DFT results

[GGA-PBEsol] Fe₅Ni₂Be₆ intermetallic in R-3m, rhombohedral: theoretical band gap = 0.00 eV
[r²SCAN] Rh₂MnO₅H in P6₃/mmc, hexagonal: theoretical band gap = 0.42 eV